Formula  Space group  System  Method  Remark  Result
single antimony atom on the (111) face of platinum  -  -  r2SCAN+rVV10  the program warned about an electronic state  adatom–Pt bond length (shortest) at the most stable site 2.56 angstrom; height h at the preferred adsorption site, above the top atom of the clean surface 2.02 angstrom; Bader charge in the ground-state adsorption site 0.80 e; size of the adatom's Hirshfeld spin moment at its lowest-energy binding site 0.00 Bohr magnetons; energy in the hcp hollow less that in the fcc hollow 0.026 eV
low-cristobalite SiO$_{2}$(101) (single-silanol coverage: 4.9 nm⁻²)  -  band of the bend of CH bonded to two C and Hf (mixed with the C-C stretch of CH bonded to two C and Hf; the 3rd highest in wavenumber of 5 such; 2 modes per cell) at the reacting site before the step O-Hf(C5H5)(OH)2* + H2O → O-Hf(OH)3* + CpH (earlier: HfCp(NMe2)3 binds at O-H and loses NMe2 as HNMe2, then H2O replaces the grafted group's NMe2 with OH, releasing HNMe2 (twice)), 1.6 nm² cell  DFT (PBEsol)  not checked against measurements; rough, from few k-points  IR intensity per cell summed over both in-plane directions 28 km/mol
monoclinic HfO2  P21/c  Nb on Hf's site next to interstitial H, charge +1, spin 1/2, about C1 symmetry, nucleus: O with 1 Nb at 2.15 Å and 3 Hf at 2.16 to 2.24 Å, 2.15 Å from the atom with the most spin  hybrid DFT (HSE06)  -  ¹⁷O principal hyperfine coupling constant (smallest in magnitude) 1.72 MHz; ¹⁷O HFC principal value A$_{ii}$ (second largest in magnitude) 2.85 MHz; ¹⁷O principal hyperfine coupling constant (largest in magnitude) -6.81 MHz; core-polarization contribution to the ¹⁷O isotropic hyperfine coupling constant 0.80 MHz
clean aluminum (111) surface  -  ordered monolayer of the thiol C2H6S (R-SH → RS* + ½ H2, R = ethyl), 4.15 molecules per nm², 2 per cell  optB88-vdW on rev-vdW-DF2 geometries  this kind of calculation missed its lab check; such changes were mostly too negative; noisy by about 0.05 eV; a thicker slab binds a little more weakly  work function shift relative to the uncoated surface -0.89 eV